Calculated properties

In2AlGaTe4 [P3m1, no. 156] | MACE-MPA-0+D3(BJ) (machine-learned potential) | modulus of rigidity (Hill average) 12.06 GPa | polycrystalline Young's modulus (Hill) 30.75 GPa | highest Γ-point phonon frequency of the simulation cell 331.3 1/cm | mixing energy relative to InGaTe2 and InAlTe2 in the P-6m2 structure -3.012 meV per atom | Poisson's ratio (Hill) 0.275
WMoN2 [P3m1, no. 156] | PET-MAD-S 1.6 (machine-learned potential) | modulus of rigidity (Hill average) 64.19 GPa | polycrystalline Young's modulus (Hill) 176.8 GPa | C11 309.8 GPa | C12 123.6 GPa | C13 259.2 GPa | C33 541.8 GPa
MoSTe [Cm, no. 8], free-standing 2D crystal, 1 monolayer | PBE+D3(BJ) | nearest-neighbor distance averaged over all atoms 2.503 Å | out-of-plane distance between the outermost atoms 3.831 Å | unit-cell parameter a 3.328 Å | b-axis length 17.13 Å
Cd6SSe3Te2 [P3m1] | HSE06 hybrid DFT | calculated max. energy gap near EF 0.938 eV | calculated gap between the highest occupied and lowest unoccupied levels 0.938 eV
WMoS2Te2 [Cm, no. 8] | DFT-LDA (remark: doubtful: it includes the strain energy of another functional's geometry) | ΔEf -0.57 eV/atom
C14 HfAl2, (10-10) surface plane, film 13.5 angstroms in thickness | DFT (PBEsol) | work function 3.95 eV
CdZnTe2 [R3m, no. 160], (11-20) surface plane, film 6.6 angstroms in thickness | RPBE | ionization energy 5.11 eV
AgAuIn2O4 [P-6m2, no. 187] | MACE-MPA-0 (machine-learned potential) | bulk modulus K 102 GPa